First-principles data

Within DFT (r2SCAN), HgPu2O2 [I4/mmm] is found to have a density of states at the Fermi energy including spin-orbit interaction of 0.70 per eV per atom.

Within r2SCAN+rVV10, 1T-Sc2CCl2 is found to have an electric field gradient Vzz at Cl of 1.41 ×10²¹ V/m², an EFG asymmetry parameter η at the Cl site of 0.00, an absolute value of eQV_zz/h at the chlorine nucleus of 2.78 MHz and a position of the highest-frequency peak in the chlorine NQR spectrum of 1.39 MHz.

UOIBr2 [C2/m] was studied in r2SCAN+rVV10, where its E_f equals -1.90 eV/atom.

Cr2RuN [R3m] was studied in DFT (r2SCAN), where its reflectance at 450 nm equals 60 %, its reflectance at 550 nm equals 62 %, its reflectance at 633 nm equals 63 % and its reflectance at 650 nm equals 63 %.

Rb2HgO [Cm] was studied in r2SCAN+rVV10, where its formation energy relative to the convex hull equals 75 meV per atom, its crystal binding energy relative to isolated atoms equals 2.12 eV/atom, its density ρ equals 5.14 g cm⁻³ and its formation energy with SOC equals -0.808 eV/atom.

Within DFT (r2SCAN), TaVAl [Imma] is found to have a bulk modulus of 171 GPa.

Ag2SnAsTe4 [P2/m] was studied in r2SCAN+rVV10, where its electron occupation of the 4d subshell per silver atom equals 9.8, its normalized first moment of the occupied Ag 4d projected density of states about EF equals -4.52 eV, its electron occupation of the 5s subshell per tin atom equals 1.7, its normalized first moment of the occupied Sn 5s projected density of states about EF equals -6.88 eV, its electron occupation of the 5p subshell per tin atom equals 2.1 and its electron occupation of the 4s subshell per arsenic atom equals 1.9.

sulfurous oxychloride [P2_1/c] was studied in r2SCAN+rVV10 shifted to the HSE06 gap, where its direct absorption onset at α = 1 μm⁻¹ equals 4.85 eV, its calculated excess of the optical onset over the energy gap equals 0.00 eV, its direct absorption onset at α = 10 μm⁻¹ equals 4.90 eV, its direct contribution to the absorption coefficient at 589 nm equals 0.00 per μm and its theoretical maximum power conversion efficiency of a 0.5 μm thick solar cell from direct absorption equals 0.0 %.

BaZrN2 [I-42d] was studied in DFT (r2SCAN), where its nearest-neighbour bond length d(Zr–N) equals 2.08 Å and its nearest-neighbour bond length d(Ba–N) equals 2.76 Å.

Within DFT (r2SCAN), Sc6BiAs2Te3 [C2/m] is found to have a real dielectric function ε1(633 nm) of 6.4 and an imaginary part of the dielectric function at 633 nm of 8.6.

Cs2NaRhH6 [P-3m1] was studied in DFT (r2SCAN), where its electron DOS mass mde equals 1.9 m0, its effective density of states in the conduction band at 300 K equals 6.7e+19 cm^-3, its energy offset of the second conduction band from the first equals 0.80 eV, its effective mass of holes equals 30 m0, its mdh* equals 35 m0 and its effective density of states at the valence band edge at 300 K equals 5.1e+21 cm^-3.

C6H16Cl4CoN2 [C2/c] was studied in hybrid DFT (HSE06), where its calculated E_gap equals 4.81 eV.